DFT results

monoclinic Cu1 O6 Pt1 Te1 [C2/c, no. 15] by r2SCAN → energy of formation -0.80 eV/atom
CaCuMg6O8 [P4/mmm] by r2SCAN+U → energy of formation -2.71 eV/atom
orthorhombic Pd-Au-In compound Pd3Au4In [Immm, no. 71] by r2SCAN → energy of formation -0.27 eV/atom
tetragonal Ca5Sn2Sb (calcium tin antimonide) [I4/mcm, no. 140] by r2SCAN → energy of formation -0.90 eV/atom
rhombohedral Cl1 F2 Ni1 [R-3m, no. 166] by r2SCAN+U+rVV10 → energy of formation -1.44 eV/atom
orthorhombic Ca-Mg-Ga compound CaMgGa [Pmmn, no. 59] by r2SCAN → energy of formation -0.40 eV/atom
tetragonal La-Rh-Pd compound La8RhPd5 [I-4, no. 82] by r2SCAN → energy of formation -0.72 eV/atom
hexagonal Mn-Pd compound MnPd5 [P-62m, no. 189] by r2SCAN → energy of formation -0.23 eV/atom
cubic Nb-V-Mo-Fe compound NbVMoFe [F-43m, no. 216] by r2SCAN → energy of formation -0.01 eV/atom
tetragonal Ca-Pd-Pt-Al compound CaPdPtAl2 [P4/nmm, no. 129] by r2SCAN → energy of formation -0.99 eV/atom
tetragonal Y11Al2Ge8 (yttrium aluminum germanide) [I4/mmm, no. 139] by r2SCAN → energy of formation -0.92 eV/atom
Ti5Pd6Cu [Immm] by r2SCAN → energy of formation -0.52 eV/atom
tetragonal BaMgAlGe2 (barium magnesium aluminum germanide) [I-4m2, no. 119] by r2SCAN → energy of formation -0.49 eV/atom
tetragonal P2 Pa1 S6 [P42/m, no. 84] by r2SCAN+rVV10 → energy of formation -0.85 eV/atom
rhombohedral boron subphosphide [R-3m, no. 166] by r2SCAN → energy of formation -0.33 eV/atom; vs experiment: formation enthalpy = -129.7 kJ/mol (298 K, from white phosphorus; uncertainty up to 25 kcal/mol; assumed Debye temperature used, vapour equilibrium)
rhombohedral Sr-In-Ga compound Sr4In2Ga [R-3m, no. 166] by r2SCAN → energy of formation -0.40 eV/atom
orthorhombic Hf-Zr-Pd compound HfZr2Pd5 [Pbam, no. 55] by r2SCAN → energy of formation -0.71 eV/atom
monoclinic LiPbPuO5 (lithium lead plutonium oxide) [C2/c, no. 15] by r2SCAN+U → energy of formation -2.07 eV/atom
KAm2Cl8 [P-1] by r2SCAN+rVV10 → energy of formation -2.15 eV/atom
monoclinic KFeAlF6 (potassium iron aluminum fluoride) [C2/c, no. 15] by r2SCAN+U → energy of formation -3.27 eV/atom
hexagonal Y2Co7B3 (yttrium cobalt boride) [P6/mmm, no. 191] by r2SCAN → energy of formation -0.31 eV/atom
orthorhombic ruthenium sesquisilicide by r2SCAN → energy of formation -0.62 eV/atom
cubic Sr-Cu-Bi compound SrCu4Bi [F-43m, no. 216] by r2SCAN → energy of formation -0.02 eV/atom
hexagonal RbMo3Te3 (rubidium molybdenum telluride) [P63/m, no. 176] by r2SCAN+rVV10 → energy of formation -0.59 eV/atom